{"formula": "Al2O3 (amorphous, initially bare) after HF adsorption to a surface coverage of 5.4 per square nanometer", "case": "reaction HF(g) → HF(surface, split or whole), surface area of 1.11 nm² per cell", "xc": "r2SCAN+rVV10", "remark": "not checked against measurements; a rebuilt layer, which a real surface needn't reach; one patch of a glass that a learned potential made; the slab may be too thin", "mean reaction energy (from zero up to this coverage) [eV]": -1.89, "mean reaction energy (from 2.7 per nm² up to this coverage) [eV]": -1.41}
{"formula": "the reaction Ni(iPr-dad)2* → Ni(CH3CH(CH3)NCHCNCH(CH3)CH3)(iPr-dad)* + H* on Si-terminated NiSi2(111)", "case": "iPr-dad: 1,4-diisopropyl-1,4-diazabutadiene", "xc": "harmonic transition-state theory on RPBE//rev-vdW-DF2", "remark": "the reactant is unbound in this method, so this means little", "log10 of the forward rate constant in s⁻¹ (200 °C)": 1.2, "log10 of the forward rate constant in s⁻¹ (300 °C)": 3.2, "log10 of the forward rate constant in s⁻¹ (400 °C)": 4.7}
{"formula": "the aqueous oxidation of the Ge-Ge bond of Ge(GeH3)(SiH3)(OH)-GeH3 (a cluster model of SiGe) by HO2⁻", "case": "3 further explicit waters, etchant at 1 mol/L, one-step oxidation", "xc": "r2SCAN-D4/SMD//B3LYP-D4", "remark": "this method missed its lab check; ωB97M-V's barriers for Ge and SiGe are far above those from measured etch rates", "Gibbs energy barrier at 25 °C (largest rise from the reactants or any minimum reached first) [kJ/mol]": 38.6, "log10 of the Eyring rate per bond in s⁻¹ (25 °C, 1 mol/L of etchant)": 6.0}
{"formula": "Σ51 (117)[1-10] symmetric tilt grain boundary in bcc W", "xc": "GGA-PBEsol", "remark": "not checked against measurements", "work of separation [J/m²]": 5.86}
{"formula": "free-standing rock-salt (Fm-3m) MgO(110) slab with 10 cation layers", "case": "uncapped, biaxial strain: +2%", "xc": "PBEsol on r2SCAN+rVV10 geometries", "remark": "not checked against measurements", "surface energy (mean of both faces, relative to the equally strained crystal) [J/m²]": 2.31, "energy relative to the bulk rock salt (Fm-3m) phase without strain [meV per cation]": 379.3, "energy of the equally strained crystal that it was cut from relative to the bulk rock salt (Fm-3m) phase without strain [meV per cation]": 7.1, "magnitude of the difference between its faces' vacuum levels [eV]": 0.00}
{"formula": "amorphous indium gallium zinc oxide with an atomic ratio of In:Ga:Zn = 3:1:2", "case": "O atom (of those within 4 Å) whose 1s level changes most at an O vacancy holding one H (charge +1)", "xc": "r2SCAN ΔSCF", "remark": "not checked against measurements; a learned potential made the glass; some sites aren't minima in HSE06; some sites include a lasting rearrangement of the glass", "scatter (1σ) of the core-level O 1s binding-energy shift (over 19 sites) [eV]": 0.41}
{"formula": "monoclinic β polymorph of Ga2O3 (C2/m) with O-site S doping (site fraction 5.56%, dopant density 3.2×10²¹/cm³)", "case": "periodic array of neutral dopants, site beside 3 Ga (1 of them tetrahedral), at the undoped r2SCAN lattice, no spin-orbit coupling", "xc": "LAK on r2SCAN geometries", "remark": "not checked against measurements", "shift of the conduction band edge on doping (aligned at the host's cores) [eV]": 0.280, "spectral weight kept by the conduction band edge [%]": 93, "share of the conduction band edge on S [%]": 2.6}
{"formula": "CF2Br⁻(g) → CFBr⁻(g) + F(g)", "xc": "ωB97M-V//ωB97X-D3(BJ)", "remark": "not checked against measurements", "dissociation energy at 0 K [eV]": 5.06}
{"formula": "gaseous Ag(CNMe)", "case": "name: (methyl isocyanide)silver", "xc": "ωB97M-V without VV10//ωB97X-D3(BJ)", "dipole moment [D]": 6.73}
{"formula": "layered hexagonal (held flat) Al0.75Sc0.25N with compensating vacancies on 4.17% of the cation sites and compensating vacancies on 4.17% of the N sites", "case": "cell and ions relaxed to zero stress, single Al34Sc12N46 SQS cell", "xc": "r2SCAN+rVV10", "effective coordination number of Al": 4.3, "mean bond length of Al [Å]": 1.950, "effective coordination number of Sc": 4.7, "mean bond length of Sc [Å]": 2.100, "effective coordination number of N": 4.3, "mean bond length of N [Å]": 1.981}
{"formula": "tetragonal (P42/nmc) phase of HfO2 doped with Gd on 6.25% of cation sites, with 1.56% of the O sites vacant for charge compensation", "case": "coherent with the (001) plane of the polar phase at +2% biaxial strain, in its own most stable orientation, one SQS supercell (Hf30Gd2O63)", "xc": "LDA", "remark": "the same calculation in r2SCAN+rVV10 missed its lab check; the tetragonal cell is distorted, and is tetragonal only on average", "mean static permittivity (at fixed strain)": 28.8, "static permittivity normal to the film (at fixed strain, with its fourfold axis in the film's plane)": 27.0, "lowest principal static permittivity (at fixed strain)": 17.7, "middle principal static permittivity (at fixed strain)": 26.5, "highest principal static permittivity (at fixed strain)": 42.2}
{"formula": "amorphous indium gallium zinc oxide with an atomic ratio of In:Ga:Zn = 3:1:1", "case": "O atom (bonded to 4 In; 3.80 Å from the defect) at interstitial H (charge -1; as a hydroxyl; nearest metals In at 2.4 Å, In at 2.5 Å, In at 2.9 Å, Ga at 2.9 Å and Ga at 3.3 Å)", "xc": "r²SCAN", "remark": "such values missed their lab check; a learned potential made the glass; metals trap two of the electrons, and in HSE06 such forms are almost never as stable as charge +1", "quadrupole coupling C_Q of ¹⁷O [MHz]": -2.20, "field-gradient asymmetry η": 0.52}
{"formula": "H-capped silicon (100)-(2×1) surface, one H on each atom of the dimers", "case": "reaction Mo(MeCp)(CO)2(NO) → Mo(CO)2(NO)* + MeCp* (opening one of the surface's Si-Si bonds; Mo(MeCp)(CO)2(NO) = dicarbonyl(methylcyclopentadienyl)(nitrosyl)molybdenum), 1.18 nm² supercell, gas pressure 10 Pa", "xc": "transition-state theory on HSE06-D3(BJ)//r2SCAN+rVV10", "remark": "r2SCAN+rVV10 missed its lab check on sticking probabilities; a lower path may exist; the product can fall back, so it assumes a further step that takes 1 s; with estimated vibrations", "log10 of the net rate per site in s⁻¹, ignoring competing reactions (150 °C)": -31.8, "log10 of the net rate per site in s⁻¹, ignoring competing reactions (250 °C)": -28.4, "log10 of the net rate per site in s⁻¹, ignoring competing reactions (350 °C)": -26.1, "log10 of the net rate per site in s⁻¹, ignoring competing reactions (450 °C)": -24.4}
{"formula": "16-formula-unit anatase TiO2 cell containing 1 substitutional Al_Ti and 1 interstitial Li_i", "case": "most stable arrangement identified, C2 cell fully relaxed at 0 GPa", "xc": "HSE06 on r2SCAN+rVV10 geometries", "remark": "not checked against measurements", "theoretical band gap [eV]": 3.68}
{"formula": "the reaction CH3CCH2* → CH2CCH2* + H* on Ni-terminated δ-Ni2Si(100) (axes b < a < c)", "xc": "optB88-vdW//rev-vdW-DF2", "remark": "not checked against measurements", "reaction energy (each species adsorbed separately) [eV]": 0.49}
{"formula": "gas-phase negative ion formation via e⁻ + RuFCl3 → RuFCl2 + Cl⁻", "xc": "CCSD(T)//ωB97X-D3(BJ)", "remark": "not checked against measurements; some of this molecule's thresholds have a large triples correction; a ground state's spin is unsure", "thermochemical threshold energy at 0 K [eV]": -1.27}
{"formula": "HCOO adsorbed on Mo(110) with a precoverage of 2.7 CH2CHCH2 nm⁻²", "case": "in-plane cell area 1.12 nm²", "xc": "optB88-vdW//rev-vdW-DF2", "remark": "the same calculation in rev-vdW-DF2 missed its lab check on clean surfaces", "formation energy (against H2O(g), CH4(g) and H2(g)) [eV]": -0.24, "change in adsorption energy from the clean surface (positive if weaker) [eV]": 0.02}
{"formula": "an O vacancy in amorphous InGaZnO4", "case": "mean over O sites bonded to 3 In + 1 Ga", "xc": "r²SCAN", "remark": "a learned potential made the glass; not checked against measurements", "energy relative to the average O site (charge +2) [eV]": -0.04}
{"formula": "gaseous MoCl5(OMe)", "xc": "PBE0-D3(BJ)", "shortest Mo-Cl distance (centre to ligand) [Å]": 2.280, "longest Mo-Cl distance (centre to ligand) [Å]": 2.324, "Mo-O distance (centre to ligand) [Å]": 1.805, "intrinsic atomic orbital charge on the central Mo [e]": 1.39, "Bader charge on the central Mo [e]": 2.44}
{"formula": "SnP3", "sg": "R-3m", "case": "r2SCAN structure", "xc": "r²SCAN", "product ρλ of resistivity and mean free path (constant mean free path, along a) [×10⁻¹⁶ Ω m²]": 33.8, "product ρλ of resistivity and mean free path (constant mean free path, along c) [×10⁻¹⁶ Ω m²]": 19.7, "product ρλ of resistivity and mean free path (constant mean free path, from the conductivity's mean over directions) [×10⁻¹⁶ Ω m²]": 27.3}
{"formula": "adsorbate-free monoclinic HfO2(-111)", "case": "one impact of a neutral 25 eV He atom, incident along the normal, aimed at a point 0.1 Å from the highest Hf atom, on a line that passes 1.69 Å from O at the top and 0.10 Å from Hf 0.9 Å below the top, slab at 0 K, depths below the host's highest atom, negative above it", "xc": "r2SCAN molecular dynamics", "remark": "one trajectory, not a mean", "kinetic energy of the projectile (at 0.4 fs) [eV]": 25.00, "kinetic energy of the projectile (at 2.2 fs) [eV]": 24.97, "kinetic energy of the projectile (at 4.1 fs) [eV]": 24.79, "kinetic energy of the projectile (at 6 fs) [eV]": 23.36, "kinetic energy of the projectile (at 8.9 fs) [eV]": 0.15, "kinetic energy of the projectile (at 11.4 fs) [eV]": 20.81}
{"formula": "bare Pt(111) versus amorphous SiO2 with 4.1 OH per nm²", "case": "initial uptake of HfCl4 after the inhibitor trimethoxy(propyl)silane (100 Pa; a full layer wherever it stays), precursor at 10 Pa", "xc": "transition-state theory on r2SCAN+rVV10 (no better than guessing on published processes)", "remark": "this method missed its lab check on sticking probabilities; first steps on ideal surfaces, not a film's selectivity; one patch of a glass that a learned potential made; the limits are for a further step that takes 1 s or no time; the slab has a lower form; this approach missed its lab check on selectivity; uptake on Pt(111) is rough", "lower limit of log10 of the uptake rate on Pt(111) over that on SiO2 (150 °C)": -1.7, "lower limit of log10 of the uptake rate on Pt(111) over that on SiO2 (250 °C)": -4.5, "lower limit of log10 of the uptake rate on Pt(111) over that on SiO2 (350 °C)": -6.3, "upper limit of log10 of the uptake rate on Pt(111) over that on SiO2 (150 °C)": 0.0, "upper limit of log10 of the uptake rate on Pt(111) over that on SiO2 (250 °C)": 0.0, "upper limit of log10 of the uptake rate on Pt(111) over that on SiO2 (350 °C)": 0.0}
{"formula": "gaseous AlCpH2", "case": "name: (cyclopentadienyl)dihydridoaluminium", "xc": "r2SCAN-D4//ωB97X-D3(BJ)", "remark": "not checked against measurements; the ion is at best metastable", "adiabatic electron affinity (the anion is rearranged) [eV]": 0.31, "anion vertical detachment energy (the anion is rearranged) [eV]": 1.35}
{"formula": "Si0.5Ge0.5(100)(2×1) with one H per dimer atom", "case": "etch step (*Ge)2(*SiH)GeH + HF(g) + H2O(g) → (*Ge)2(*SiH)GeF + H2(g) + H2O(g) (HF replacing H, with H2O as the proton's relay), surface area of 1.22 nm² per cell", "xc": "r2SCAN+rVV10", "remark": "this method missed its lab check on barriers; one random arrangement of the alloy", "activation barrier (from the adsorbed state) [eV]": 1.47, "transition-state energy (relative to the separated reactants) [eV]": 0.66, "reverse barrier (from the adsorbed products) [eV]": 1.54, "overall barrier (largest rise from any state to a later one, desorption included) [eV]": 1.47}